Relaxed structures from a DFT study of As on S's site at the intrinsic stacking fault on (111) in ZnS (F-43m)

They can include metastable forms and reference structures, such as a clean host or a free molecule. Learned potentials proposed many of the starting structures, and made any amorphous part.

A guest at one site (AsS95Zn96, charge -1), relaxed in r2SCAN:
192
Lattice="11.4345 -6.6017 0 0 13.2034 0 0 0 24.9151" pbc="T T T"
S 5.71 -3.297 2.317
S 9.527 -3.301 2.316
S 0 0 2.314
S 3.813 0.001 2.316
S 7.623 0 2.326
S 1.908 3.301 2.316
S 5.725 3.305 2.317
S 9.53 3.299 2.316
S 0 6.593 2.317
S 3.812 6.601 2.326
S 7.622 6.603 2.316
S 1.905 9.9 2.316
Zn 7.617 -4.398 3.094
Zn 1.907 -1.101 3.098
Zn 5.715 -1.099 3.11
Zn 9.529 -1.104 3.11
Zn 0 2.201 3.098
Zn 3.819 2.204 3.094
Zn 7.626 2.201 3.11
Zn 1.907 5.498 3.11
Zn 5.72 5.503 3.11
Zn 9.528 5.501 3.098
Zn 0 8.794 3.094
Zn 3.809 8.803 3.11
S 7.61 -4.394 5.415
S 1.906 -1.101 5.419
S 5.713 -1.098 5.436
S 9.529 -1.106 5.437
S 0.001 2.2 5.419
S 3.826 2.208 5.415
S 7.628 2.203 5.436
S 1.907 5.496 5.437
S 5.722 5.504 5.436
S 9.529 5.501 5.419
S 0 8.786 5.415
S 3.807 8.804 5.437
Zn 9.517 -5.495 6.196
Zn 3.804 -2.196 6.228
Zn 7.618 -2.202 6.223
Zn 1.919 1.107 6.196
Zn 5.72 1.105 6.223
Zn 9.532 1.096 6.223
Zn 0 4.392 6.228
Zn 3.817 4.4 6.223
Zn 7.631 4.405 6.228
Zn 1.903 7.698 6.223
Zn 5.716 7.706 6.223
Zn 0 10.988 6.196
S 9.514 -5.493 8.499
S 7.618 -2.201 8.547
S 1.922 1.109 8.499
S 5.72 1.105 8.547
S 9.532 1.095 8.547
S 3.817 4.401 8.547
S 1.903 7.697 8.547
S 5.716 7.707 8.547
S 0.001 10.985 8.499
S 3.802 -2.195 8.553
S 0 4.39 8.553
S 7.633 4.406 8.553
Zn 5.708 -3.295 9.339
Zn 9.524 -3.321 9.344
Zn 0 0 9.329
Zn 3.798 0.014 9.344
Zn 7.623 0 9.332
Zn 1.911 3.281 9.344
Zn 5.727 3.306 9.339
Zn 9.549 3.306 9.343
Zn 0.001 6.591 9.339
Zn 3.812 6.601 9.332
Zn 7.638 6.615 9.344
Zn 1.887 9.908 9.344
S 5.704 -3.293 11.674
S 9.497 -3.272 11.673
As 0 0 11.667
S 3.853 0.013 11.673
S 7.623 0 11.665
S 1.939 3.33 11.673
S 5.731 3.308 11.674
S 9.52 3.258 11.673
S 0.001 6.586 11.674
S 3.812 6.601 11.665
S 7.582 6.615 11.673
S 1.915 9.859 11.673
Zn 3.787 -2.186 12.438
Zn 7.608 -2.19 12.449
Zn 5.735 1.108 12.449
Zn 9.528 1.081 12.45
Zn 0 4.371 12.438
Zn 3.828 4.412 12.449
Zn 7.649 4.416 12.438
Zn 1.908 7.683 12.449
Zn 5.701 7.71 12.45
Zn 9.53 -5.502 12.454
Zn 1.904 1.1 12.454
Zn 0 11.004 12.454
S 9.505 -5.488 14.826
S 3.806 -2.197 14.792
S 7.617 -2.197 14.797
S 1.931 1.114 14.826
S 5.725 1.103 14.797
S 9.529 1.092 14.797
S 0 4.394 14.792
S 3.818 4.405 14.797
S 7.63 4.404 14.792
S 1.907 7.694 14.797
S 5.711 7.705 14.797
S 0 10.974 14.825
Zn 0 0 15.519
Zn 5.709 -3.296 15.56
Zn 9.524 -3.3 15.572
Zn 3.816 0.004 15.572
Zn 7.623 -0.001 15.568
Zn 1.911 3.302 15.572
Zn 5.726 3.305 15.56
Zn 9.531 3.296 15.572
Zn 0 6.592 15.56
Zn 3.812 6.601 15.568
Zn 7.62 6.605 15.572
Zn 1.904 9.897 15.572
S 5.719 -3.302 17.905
S 9.529 -3.294 17.916
S 0 0 17.89
S 3.818 -0.004 17.916
S 7.623 0 17.91
S 1.906 3.307 17.916
S 5.717 3.3 17.905
S 9.523 3.297 17.916
S 0 6.603 17.906
S 3.812 6.601 17.91
S 7.617 6.598 17.916
S 1.912 9.899 17.916
Zn 7.625 -4.402 18.675
Zn 1.9 -1.097 18.669
Zn 5.72 -1.104 18.681
Zn 9.531 -1.097 18.681
Zn 0 2.193 18.669
Zn 3.81 2.199 18.675
Zn 7.619 2.2 18.681
Zn 1.905 5.505 18.681
Zn 5.715 5.498 18.681
Zn 9.535 5.505 18.669
Zn 0 8.804 18.675
Zn 3.816 8.801 18.681
S 7.623 -4.401 21.017
S 1.905 -1.1 21.012
S 5.719 -1.102 21.02
S 9.529 -1.099 21.02
S 0 2.199 21.012
S 3.813 2.2 21.017
S 7.622 2.199 21.02
S 1.906 5.503 21.02
S 5.716 5.5 21.02
S 9.53 5.502 21.012
S 0 8.801 21.017
S 3.813 8.801 21.02
Zn 9.53 -5.502 21.787
Zn 3.81 -2.2 21.787
Zn 7.624 -2.202 21.793
Zn 1.905 1.099 21.787
Zn 5.717 1.099 21.793
Zn 9.529 1.101 21.793
Zn 0 4.398 21.787
Zn 3.811 4.4 21.793
Zn 7.626 4.402 21.787
Zn 1.906 7.703 21.793
Zn 5.719 7.701 21.793
Zn 0 11.003 21.787
S 9.529 -5.502 24.122
S 3.81 -2.2 24.122
S 7.622 -2.2 24.127
S 1.907 1.1 24.122
S 5.719 1.101 24.127
S 9.529 1.098 24.127
S 0 4.398 24.122
S 3.813 4.401 24.127
S 7.626 4.402 24.122
S 1.906 7.7 24.127
S 5.716 7.702 24.127
S 0 11.002 24.122
Zn 5.714 -3.299 24.903
Zn 9.529 -3.301 24.902
Zn 0 0 24.9
Zn 3.812 0 24.902
Zn 7.623 0 24.91
Zn 1.907 3.3 24.902
Zn 5.721 3.303 24.903
Zn 9.53 3.3 24.902
Zn 0 6.597 24.903
Zn 3.812 6.601 24.91
Zn 7.623 6.602 24.902
Zn 1.906 9.902 24.902

A guest at one site (AsS95Zn96, charge -1), relaxed in r2SCAN:
192
Lattice="11.4345 -6.6017 0 0 13.2034 0 0 0 24.9151" pbc="T T T"
S 5.716 -3.301 2.32
S 9.529 -3.301 2.325
S 0 0 2.322
S 3.812 0 2.322
S 7.623 0.001 2.32
S 1.906 3.301 2.322
S 5.718 3.301 2.325
S 9.53 3.301 2.32
S 0 6.601 2.32
S 3.812 6.601 2.32
S 7.624 6.603 2.32
S 1.906 9.902 2.324
Zn 7.622 -4.4 3.1
Zn 1.906 -1.1 3.101
Zn 5.718 -1.101 3.101
Zn 9.528 -1.099 3.1
Zn 0.001 2.2 3.101
Zn 3.811 2.2 3.101
Zn 7.625 2.201 3.1
Zn 1.906 5.502 3.101
Zn 5.719 5.502 3.1
Zn 9.529 5.501 3.101
Zn 0 8.8 3.1
Zn 3.812 8.8 3.1
S 7.62 -4.399 5.43
S 1.906 -1.101 5.429
S 5.717 -1.1 5.431
S 9.525 -1.098 5.43
S -0.001 2.201 5.429
S 3.813 2.201 5.429
S 7.627 2.203 5.43
S 1.906 5.501 5.431
S 5.722 5.503 5.43
S 9.529 5.501 5.431
S 0.001 8.798 5.43
S 3.811 8.798 5.43
Zn 9.526 -5.499 6.21
Zn 7.622 -2.2 6.22
Zn 11.431 -2.2 6.21
Zn 1.906 1.1 6.215
Zn 5.721 1.103 6.21
Zn 9.529 1.1 6.22
Zn 3.816 4.402 6.21
Zn 7.625 4.402 6.22
Zn 1.906 7.7 6.22
Zn 5.718 7.702 6.22
Zn 0.001 10.998 6.21
Zn 3.811 10.999 6.21
S 9.521 -5.497 8.533
S 7.624 -2.201 8.546
S 11.427 -2.196 8.533
S 1.906 1.1 8.533
S 5.725 1.105 8.533
S 9.529 1.1 8.546
S 3.82 4.406 8.533
S 7.623 4.401 8.547
S 1.906 7.702 8.546
S 5.718 7.702 8.546
S 0 10.994 8.533
S 3.812 10.993 8.533
Zn 5.717 -3.3 9.339
Zn 9.532 -3.303 9.343
Zn 3.821 -0.006 9.315
Zn 7.622 0 9.339
Zn 1.906 3.312 9.315
Zn 5.715 3.299 9.343
Zn 9.53 3.301 9.339
Zn 0.001 6.601 9.339
Zn 3.811 6.601 9.339
Zn 7.624 6.601 9.339
Zn 11.425 6.596 9.315
Zn 1.906 9.905 9.343
S 3.827 -0.008 11.621
S 1.906 3.318 11.621
S 11.42 6.593 11.621
S 5.721 -3.301 11.667
S 9.538 -3.306 11.671
S 7.626 -0.003 11.667
S 5.709 3.296 11.672
S 9.526 3.3 11.667
S 0.002 6.605 11.667
S 3.811 6.605 11.667
S 7.621 6.599 11.667
S 1.906 9.913 11.671
Zn 3.816 -2.181 12.465
Zn 7.631 -2.205 12.457
Zn 1.906 1.101 12.458
Zn 5.703 1.086 12.466
Zn 9.529 1.1 12.455
Zn 0.02 4.395 12.465
Zn 3.793 4.396 12.465
Zn 7.615 4.397 12.457
Zn 11.431 4.421 12.466
Zn 1.906 7.711 12.457
Zn 5.718 7.702 12.455
Zn 9.544 7.688 12.465
S 7.637 -2.208 14.791
S 11.427 -2.157 14.794
As 1.906 1.101 14.797
S 5.758 1.086 14.795
S 9.529 1.1 14.789
S 3.819 4.444 14.795
S 7.609 4.393 14.792
S 11.401 4.373 14.795
S 1.906 7.718 14.792
S 5.718 7.702 14.789
S 9.488 7.687 14.794
S 3.845 10.975 14.794
Zn 9.555 -3.315 15.55
Zn 5.692 3.286 15.55
Zn 1.906 9.932 15.55
Zn 5.735 -3.31 15.565
Zn 0.001 0.001 15.576
Zn 3.811 0 15.576
Zn 7.64 -0.01 15.565
Zn 1.906 3.3 15.576
Zn 9.512 3.292 15.566
Zn 0.001 6.622 15.565
Zn 3.811 6.621 15.565
Zn 7.607 6.591 15.565
S 5.73 -3.304 17.909
S 9.538 -3.306 17.898
S 3.841 -0.017 17.943
S 7.632 -0.009 17.909
S 1.906 3.335 17.943
S 5.708 3.296 17.899
S 9.516 3.297 17.909
S 0.004 6.614 17.909
S 3.809 6.614 17.909
S 7.614 6.593 17.909
S 11.405 6.585 17.943
S 1.906 9.913 17.898
Zn 7.635 -4.408 18.669
Zn 1.906 -1.083 18.666
Zn 5.73 -1.108 18.696
Zn 9.541 -1.107 18.669
Zn 0.015 2.192 18.666
Zn 3.797 2.192 18.666
Zn 7.612 2.194 18.669
Zn 1.906 5.517 18.696
Zn 5.706 5.495 18.669
Zn 9.516 5.494 18.696
Zn 0 8.816 18.669
Zn 3.812 8.816 18.669
S 7.628 -4.405 21.015
S 1.906 -1.101 21.021
S 5.729 -1.107 21.037
S 9.534 -1.102 21.015
S 0 2.201 21.021
S 3.812 2.201 21.021
S 7.619 2.197 21.015
S 1.906 5.515 21.037
S 5.712 5.499 21.015
S 9.517 5.495 21.038
S -0.001 8.808 21.015
S 3.813 8.808 21.015
Zn 9.533 -5.503 21.789
Zn 3.811 -2.196 21.789
Zn 7.634 -2.207 21.793
Zn 1.906 1.1 21.786
Zn 5.714 1.099 21.789
Zn 9.529 1.1 21.781
Zn 0.004 4.399 21.789
Zn 3.808 4.399 21.789
Zn 7.612 4.395 21.793
Zn 1.906 7.715 21.793
Zn 5.717 7.702 21.781
Zn 0.001 11.007 21.789
S 9.529 -5.502 24.13
S 3.812 -2.201 24.13
S 7.627 -2.203 24.132
S 1.906 1.1 24.129
S 5.718 1.1 24.13
S 9.529 1.1 24.123
S 0 4.401 24.13
S 3.812 4.401 24.13
S 7.619 4.399 24.132
S 1.906 7.707 24.132
S 5.718 7.702 24.123
S 0 11.003 24.13
Zn 5.718 -3.302 24.9
Zn 9.532 -3.303 24.906
Zn 0.001 0 24.902
Zn 3.811 0 24.902
Zn 7.624 0 24.9
Zn 1.906 3.3 24.902
Zn 5.715 3.299 24.906
Zn 9.528 3.3 24.9
Zn 0 6.603 24.9
Zn 3.812 6.603 24.9
Zn 7.622 6.602 24.9
Zn 1.906 9.906 24.906

A guest at one site (AsS95Zn96, charge -1), relaxed in r2SCAN:
192
Lattice="11.4345 -6.6017 0 0 13.2034 0 0 0 24.9151" pbc="T T T"
S 5.713 -3.299 2.324
S 9.516 -3.293 2.303
S 0 0 2.31
S 3.812 0 2.31
S 7.619 0.003 2.324
S 1.906 3.301 2.31
S 5.731 3.309 2.303
S 9.533 3.303 2.324
S 0 6.597 2.324
S 3.812 6.597 2.324
S 7.627 6.605 2.324
S 1.906 9.887 2.303
Zn 7.621 -4.397 3.111
Zn 11.422 -4.394 3.088
Zn 5.711 -1.097 3.115
Zn 9.525 -1.101 3.111
Zn 3.825 2.208 3.088
Zn 7.625 2.205 3.111
Zn 1.906 5.494 3.116
Zn 5.722 5.501 3.111
Zn 9.535 5.505 3.116
Zn 0.003 8.799 3.11
Zn 3.809 8.799 3.11
Zn 1.906 12.088 3.088
S 7.622 -4.398 5.434
S 11.417 -4.391 5.392
S 5.713 -1.097 5.44
S 9.526 -1.1 5.435
S 3.829 2.211 5.392
S 7.625 2.203 5.435
S 1.906 5.496 5.44
S 5.72 5.501 5.435
S 9.534 5.504 5.44
S 0.002 8.8 5.434
S 3.81 8.8 5.434
S 1.906 12.083 5.392
Zn 9.542 -5.492 6.228
Zn 3.797 -2.194 6.228
Zn 7.618 -2.198 6.222
Zn 1.906 1.1 6.212
Zn 5.704 1.11 6.228
Zn 9.529 1.1 6.214
Zn -0.001 4.385 6.228
Zn 3.813 4.385 6.228
Zn 7.628 4.404 6.222
Zn 1.906 7.697 6.222
Zn 5.718 7.702 6.214
Zn 0.015 11.01 6.228
As 1.906 1.1 8.546
S 9.529 1.1 8.544
S 5.718 7.702 8.544
S 7.633 -2.206 8.554
S 11.42 -2.16 8.554
S 5.76 1.093 8.554
S 3.826 4.442 8.554
S 7.614 4.396 8.554
S 11.407 4.369 8.554
S 1.906 7.713 8.554
S 9.487 7.695 8.554
S 3.839 10.971 8.554
Zn 9.549 -3.312 9.321
Zn 0 0 9.324
Zn 3.812 0 9.324
Zn 7.639 -0.006 9.327
Zn 11.432 0.017 9.327
Zn 1.906 3.302 9.324
Zn 5.698 3.29 9.321
Zn 9.516 3.29 9.327
Zn 3.815 6.619 9.327
Zn 7.607 6.596 9.327
Zn 1.906 9.926 9.321
Zn 5.731 9.892 9.327
S 5.723 -3.305 11.675
S 9.534 -3.303 11.674
S 3.837 -0.014 11.7
S 7.63 -0.003 11.675
S 1.906 3.33 11.7
S 5.713 3.298 11.674
S 9.523 3.297 11.675
S 0 6.609 11.675
S 3.812 6.609 11.675
S 7.617 6.599 11.675
S 11.41 6.587 11.7
S 1.906 9.908 11.674
Zn 7.63 -2.204 12.445
Zn 1.906 1.101 12.397
Zn 7.617 4.398 12.445
Zn 1.906 7.71 12.445
Zn 3.817 -2.201 12.456
Zn 5.72 1.097 12.456
Zn 9.529 1.101 12.45
Zn 0.002 4.405 12.456
Zn 3.81 4.406 12.456
Zn 11.43 4.401 12.456
Zn 5.718 7.702 12.45
Zn 9.527 7.698 12.456
S 9.524 -5.498 14.804
S 7.622 -2.2 14.794
S 11.429 -2.198 14.804
S 1.906 1.1 14.774
S 5.722 1.104 14.804
S 9.529 1.101 14.797
S 3.817 4.404 14.804
S 7.624 4.402 14.794
S 1.906 7.701 14.794
S 5.717 7.702 14.797
S 0.001 10.997 14.804
S 3.811 10.997 14.804
Zn 5.718 -3.301 15.568
Zn 9.526 -3.299 15.571
Zn 0.006 0.004 15.553
Zn 3.806 0.004 15.553
Zn 7.624 0 15.568
Zn 1.906 3.294 15.553
Zn 5.721 3.303 15.571
Zn 9.528 3.301 15.568
Zn 0 6.603 15.568
Zn 3.812 6.603 15.568
Zn 7.622 6.601 15.568
Zn 1.906 9.899 15.571
S 5.718 -3.301 17.907
S 9.528 -3.3 17.91
S 0.001 0.001 17.898
S 3.811 0.001 17.898
S 7.624 0 17.907
S 1.906 3.3 17.898
S 5.719 3.302 17.91
S 9.528 3.3 17.907
S 0 6.603 17.907
S 3.812 6.603 17.907
S 7.622 6.602 17.907
S 1.906 9.901 17.91
Zn 7.623 -4.402 18.681
Zn 1.906 -1.098 18.674
Zn 5.715 -1.098 18.674
Zn 9.529 -1.099 18.681
Zn 0.002 2.2 18.674
Zn 3.81 2.2 18.674
Zn 7.624 2.2 18.681
Zn 1.906 5.498 18.674
Zn 5.717 5.502 18.681
Zn 9.532 5.503 18.674
Zn 0 8.802 18.681
Zn 3.812 8.802 18.681
S 7.622 -4.4 21.016
S 1.906 -1.1 21.01
S 5.715 -1.099 21.009
S 9.528 -1.099 21.016
S 0 2.201 21.01
S 3.812 2.201 21.01
S 7.625 2.201 21.016
S 1.906 5.499 21.009
S 5.719 5.503 21.016
S 9.531 5.503 21.009
S 0 8.801 21.016
S 3.812 8.801 21.016
Zn 9.529 -5.501 21.79
Zn 3.811 -2.2 21.79
Zn 7.619 -2.198 21.791
Zn 1.906 1.1 21.79
Zn 5.717 1.101 21.79
Zn 9.529 1.1 21.798
Zn 0 4.401 21.79
Zn 3.812 4.401 21.79
Zn 7.627 4.403 21.791
Zn 1.906 7.698 21.791
Zn 5.717 7.702 21.798
Zn 0.001 11.003 21.79
S 9.528 -5.5 24.119
S 7.616 -2.196 24.12
S 11.433 -2.2 24.119
S 1.906 1.1 24.119
S 5.718 1.102 24.119
S 9.529 1.1 24.129
S 3.813 4.401 24.119
S 7.63 4.405 24.12
S 1.906 7.694 24.12
S 5.717 7.702 24.129
S 0.001 11.002 24.119
S 3.811 11.002 24.119
Zn 5.715 -3.3 24.912
Zn 9.523 -3.297 24.897
Zn -0.001 0 24.903
Zn 3.813 0 24.903
Zn 7.621 0.002 24.912
Zn 1.906 3.302 24.903
Zn 5.724 3.305 24.897
Zn 9.532 3.302 24.912
Zn 0 6.599 24.912
Zn 3.812 6.599 24.912
Zn 7.626 6.604 24.912
Zn 1.906 9.895 24.897

A guest at one site (AsS95Zn96, charge -1), relaxed in r2SCAN:
192
Lattice="11.4345 -6.6017 0 0 13.2034 0 0 0 24.9151" pbc="T T T"
S 5.722 -3.303 2.33
S 9.529 -3.301 2.328
S 0 0 2.325
S 3.812 0 2.327
S 7.624 0 2.32
S 1.906 3.301 2.327
S 5.714 3.298 2.33
S 9.529 3.301 2.328
S 0 6.607 2.33
S 3.812 6.602 2.32
S 7.624 6.601 2.328
S 1.906 9.903 2.327
Zn 7.627 -4.403 3.103
Zn 1.906 -1.1 3.099
Zn 5.719 -1.1 3.097
Zn 9.529 -1.099 3.097
Zn 0 2.2 3.1
Zn 3.809 2.199 3.103
Zn 7.623 2.2 3.097
Zn 1.907 5.502 3.097
Zn 5.717 5.501 3.097
Zn 9.53 5.502 3.1
Zn 0.001 8.806 3.103
Zn 3.813 8.801 3.097
S 7.624 -4.401 5.438
S 1.906 -1.1 5.435
S 5.718 -1.099 5.432
S 9.528 -1.1 5.432
S 0 2.2 5.435
S 3.812 2.2 5.438
S 7.624 2.2 5.432
S 1.907 5.501 5.432
S 5.717 5.502 5.432
S 9.529 5.501 5.435
S 0.001 8.802 5.438
S 3.811 8.801 5.432
Zn 9.53 -5.502 6.215
Zn 3.813 -2.201 6.209
Zn 7.623 -2.2 6.213
Zn 1.906 1.1 6.215
Zn 5.719 1.101 6.213
Zn 9.529 1.099 6.213
Zn 0 4.402 6.21
Zn 3.813 4.402 6.213
Zn 7.623 4.401 6.21
Zn 1.907 7.701 6.213
Zn 5.717 7.702 6.213
Zn 0.001 11.003 6.215
S 9.528 -5.501 8.544
S 3.814 -2.202 8.538
S 7.621 -2.199 8.543
S 1.907 1.101 8.543
S 5.72 1.101 8.543
S 9.529 1.097 8.543
S 0.001 4.403 8.539
S 3.814 4.402 8.543
S 7.622 4.4 8.539
S 1.906 7.699 8.543
S 5.715 7.703 8.543
S 0.001 11.002 8.543
Zn 5.718 -3.301 9.336
Zn 9.529 -3.298 9.328
Zn 0.001 0 9.335
Zn 3.815 -0.002 9.327
Zn 7.624 0 9.336
Zn 1.906 3.304 9.327
Zn 5.718 3.301 9.336
Zn 9.526 3.299 9.327
Zn 0.001 6.601 9.336
Zn 3.812 6.601 9.336
Zn 7.621 6.6 9.328
Zn 1.909 9.901 9.327
S 5.719 -3.302 11.666
S 9.53 -3.292 11.654
S 0.001 0 11.658
S 3.82 -0.005 11.654
S 7.624 0 11.666
S 1.906 3.309 11.654
S 5.717 3.3 11.666
S 9.522 3.296 11.654
S 0.001 6.602 11.666
S 3.812 6.602 11.666
S 7.616 6.597 11.654
S 1.914 9.898 11.654
Zn 9.52 -5.496 12.441
Zn 1.917 1.106 12.44
Zn 0.001 10.991 12.44
Zn 3.811 -2.2 12.463
Zn 7.625 -2.202 12.461
Zn 5.717 1.099 12.461
Zn 9.529 1.101 12.461
Zn 0.001 4.4 12.464
Zn 3.811 4.4 12.461
Zn 7.625 4.401 12.464
Zn 1.906 7.703 12.461
Zn 5.719 7.701 12.462
S 9.513 -5.492 14.748
S 1.924 1.11 14.748
S 0.001 10.983 14.748
S 3.809 -2.199 14.791
S 7.623 -2.2 14.788
S 5.719 1.101 14.788
S 9.529 1.099 14.788
S 0.001 4.397 14.791
S 3.813 4.401 14.788
S 7.627 4.403 14.791
S 1.907 7.701 14.788
S 5.717 7.702 14.788
Zn 5.715 -3.299 15.574
Zn 9.53 -3.317 15.584
Zn 0.001 0 15.574
Zn 3.799 0.007 15.583
Zn 7.624 0 15.571
Zn 1.906 3.285 15.584
Zn 5.721 3.303 15.574
Zn 9.543 3.309 15.583
Zn 0.001 6.598 15.574
Zn 3.812 6.601 15.571
Zn 7.638 6.609 15.584
Zn 1.893 9.911 15.583
S 5.729 -3.307 17.905
S 9.517 -3.26 17.909
As 0.001 0 17.908
S 3.854 -0.01 17.908
S 7.624 0 17.901
S 1.918 3.341 17.909
S 5.707 3.295 17.905
S 9.501 3.27 17.909
S 0.001 6.614 17.905
S 3.812 6.601 17.901
S 7.582 6.592 17.909
S 1.936 9.871 17.909
Zn 7.644 -4.413 18.667
Zn 1.907 -1.101 18.681
Zn 5.734 -1.109 18.677
Zn 9.529 -1.083 18.677
Zn 0 2.201 18.681
Zn 3.792 2.188 18.667
Zn 7.609 2.191 18.677
Zn 1.907 5.519 18.677
Zn 5.702 5.493 18.677
Zn 9.529 5.501 18.681
Zn 0.001 8.826 18.667
Zn 3.827 8.793 18.677
S 7.631 -4.406 21.014
S 5.727 -1.109 21.021
S 9.532 -1.088 21.021
S 3.804 2.196 21.014
S 7.612 2.197 21.021
S 1.903 5.513 21.021
S 5.709 5.493 21.022
S 0.001 8.811 21.014
S 3.824 8.799 21.021
S 1.936 -1.117 21.052
S 0.001 2.234 21.052
S 9.5 5.484 21.052
Zn 9.545 -5.511 21.777
Zn 3.824 -2.208 21.808
Zn 7.635 -2.206 21.783
Zn 1.891 1.091 21.777
Zn 5.708 1.094 21.783
Zn 9.529 1.112 21.783
Zn 0.001 4.415 21.808
Zn 3.801 4.395 21.783
Zn 7.612 4.394 21.808
Zn 1.907 7.714 21.783
Zn 5.728 7.695 21.783
Zn 0.001 11.021 21.777
S 9.529 -5.501 24.132
S 3.823 -2.207 24.149
S 7.629 -2.202 24.129
S 1.907 1.1 24.132
S 5.714 1.097 24.128
S 9.528 1.106 24.128
S 0 4.414 24.149
S 3.807 4.399 24.129
S 7.612 4.394 24.15
S 1.907 7.707 24.128
S 5.722 7.698 24.129
S 0.001 11.002 24.132
Zn 5.728 -3.307 24.906
Zn 9.533 -3.304 24.901
Zn 0.001 0 24.898
Zn 3.808 -0.002 24.901
Zn 7.624 0 24.894
Zn 1.903 3.298 24.901
Zn 5.707 3.295 24.906
Zn 9.53 3.305 24.901
Zn 0 6.614 24.906
Zn 3.812 6.602 24.894
Zn 7.628 6.6 24.901
Zn 1.905 9.907 24.901

A guest at one site (AsS95Zn96, charge -1), relaxed in r2SCAN:
192
Lattice="11.4345 -6.6017 0 0 13.2034 0 0 0 24.9151" pbc="T T T"
Zn 9.528 -3.316 0.004
Zn 3.798 0.009 0.004
Zn 1.906 3.286 0.004
Zn 9.543 3.309 0.004
Zn 7.637 6.611 0.004
Zn 1.892 9.911 0.004
S 5.728 -3.306 2.327
S 9.516 -3.259 2.33
As 0 0.001 2.327
S 3.853 -0.008 2.33
S 7.623 0.001 2.321
S 1.918 3.342 2.33
S 5.707 3.296 2.327
S 9.5 3.271 2.33
S 0 6.615 2.327
S 3.811 6.603 2.321
S 7.582 6.594 2.33
S 1.934 9.872 2.33
Zn 7.643 -4.412 3.088
Zn 1.906 -1.099 3.1
Zn 5.733 -1.107 3.098
Zn 9.528 -1.082 3.098
Zn 0 2.202 3.1
Zn 3.791 2.19 3.088
Zn 7.608 2.192 3.098
Zn 1.907 5.52 3.098
Zn 5.701 5.495 3.098
Zn 9.528 5.502 3.101
Zn 0 8.827 3.088
Zn 3.826 8.794 3.098
S 7.631 -4.404 5.436
S 5.726 -1.108 5.442
S 9.532 -1.087 5.442
S 3.804 2.197 5.436
S 7.611 2.198 5.442
S 1.903 5.514 5.442
S 5.708 5.494 5.443
S 0 8.812 5.436
S 3.823 8.8 5.442
S 1.935 -1.116 5.472
S 0 2.235 5.472
S 9.5 5.485 5.472
Zn 9.544 -5.509 6.197
Zn 3.823 -2.206 6.228
Zn 7.634 -2.205 6.204
Zn 1.89 1.092 6.197
Zn 5.707 1.095 6.204
Zn 9.528 1.113 6.204
Zn 0 4.416 6.228
Zn 3.801 4.397 6.204
Zn 7.611 4.395 6.228
Zn 1.906 7.715 6.204
Zn 5.727 7.697 6.204
Zn 0 11.022 6.197
S 7.628 -2.201 8.55
S 5.714 1.098 8.55
S 9.528 1.106 8.55
S 3.807 4.401 8.55
S 1.907 7.708 8.55
S 5.721 7.7 8.55
S 9.528 -5.5 8.552
S 3.823 -2.206 8.569
S 1.906 1.102 8.552
S 0 4.415 8.569
S 7.612 4.396 8.569
S 0 11.004 8.552
Zn 5.727 -3.306 9.331
Zn 9.532 -3.302 9.326
Zn 0 0.001 9.323
Zn 3.808 0 9.326
Zn 7.623 0.001 9.321
Zn 1.903 3.299 9.326
Zn 5.707 3.296 9.331
Zn 9.53 3.306 9.326
Zn 0 6.615 9.331
Zn 3.811 6.603 9.321
Zn 7.627 6.601 9.326
Zn 1.905 9.908 9.326
S 5.721 -3.302 11.674
S 9.529 -3.3 11.671
S 0 0.001 11.669
S 3.812 0.001 11.671
S 7.623 0.001 11.667
S 1.906 3.302 11.671
S 5.714 3.3 11.674
S 9.529 3.302 11.671
S 0 6.607 11.674
S 3.811 6.603 11.667
S 7.623 6.603 11.671
S 1.906 9.903 11.671
Zn 9.529 -5.501 12.449
Zn 3.812 -2.2 12.447
Zn 1.905 1.101 12.449
Zn 0 4.403 12.447
Zn 7.622 4.402 12.447
Zn 0 11.005 12.449
Zn 7.625 -2.198 12.451
Zn 5.717 1.099 12.451
Zn 9.527 1.102 12.451
Zn 3.81 4.404 12.451
Zn 1.908 7.704 12.451
Zn 5.717 7.701 12.451
S 9.528 -5.5 14.788
S 3.81 -2.199 14.785
S 7.622 -2.198 14.79
S 1.906 1.102 14.788
S 5.719 1.101 14.79
S 9.528 1.1 14.79
S 0 4.401 14.785
S 3.812 4.404 14.79
S 7.624 4.403 14.785
S 1.906 7.702 14.79
S 5.716 7.703 14.79
S 0 11.004 14.788
Zn 5.715 -3.298 15.567
Zn 9.529 -3.299 15.567
Zn 0 0.001 15.567
Zn 3.812 0.001 15.567
Zn 7.623 0.001 15.574
Zn 1.906 3.302 15.567
Zn 5.72 3.303 15.566
Zn 9.528 3.302 15.567
Zn 0 6.6 15.567
Zn 3.811 6.603 15.574
Zn 7.622 6.603 15.567
Zn 1.906 9.903 15.567
S 5.711 -3.296 17.895
S 9.527 -3.3 17.895
S 0 0.001 17.895
S 3.812 0.002 17.895
S 7.623 0.001 17.904
S 1.907 3.302 17.895
S 5.724 3.306 17.895
S 9.529 3.3 17.895
S 0 6.595 17.895
S 3.811 6.603 17.904
S 7.622 6.604 17.895
S 1.905 9.902 17.895
Zn 7.617 -4.397 18.673
Zn 1.907 -1.1 18.679
Zn 5.715 -1.098 18.687
Zn 9.528 -1.102 18.687
Zn 0 2.203 18.679
Zn 3.818 2.205 18.673
Zn 7.625 2.203 18.687
Zn 1.906 5.5 18.687
Zn 5.719 5.504 18.687
Zn 9.528 5.502 18.679
Zn 0 8.796 18.673
Zn 3.809 8.804 18.687
S 7.61 -4.393 20.995
S 1.906 -1.099 21.001
S 5.714 -1.097 21.014
S 9.528 -1.104 21.014
S 0 2.202 21.001
S 3.824 2.209 20.995
S 7.627 2.204 21.014
S 1.906 5.498 21.014
S 5.721 5.505 21.014
S 9.529 5.503 21.001
S 0 8.789 20.995
S 3.808 8.805 21.014
Zn 9.516 -5.493 21.78
Zn 3.805 -2.196 21.805
Zn 7.619 -2.2 21.801
Zn 1.918 1.109 21.78
Zn 5.719 1.105 21.801
Zn 9.531 1.098 21.801
Zn 0 4.395 21.805
Zn 3.815 4.402 21.801
Zn 7.629 4.406 21.805
Zn 1.903 7.7 21.801
Zn 5.716 7.707 21.801
Zn 0 10.99 21.78
S 9.512 -5.491 24.084
S 3.807 -2.197 24.13
S 7.621 -2.199 24.125
S 1.923 1.111 24.084
S 5.718 1.103 24.125
S 9.53 1.099 24.125
S 0 4.397 24.13
S 3.814 4.402 24.125
S 7.627 4.405 24.13
S 1.905 7.701 24.125
S 5.716 7.705 24.125
S 0 10.985 24.084
Zn 5.713 -3.297 24.911
Zn 0 0.001 24.907
Zn 7.623 0.001 24.906
Zn 5.722 3.305 24.911
Zn 0 6.598 24.911
Zn 3.811 6.603 24.906
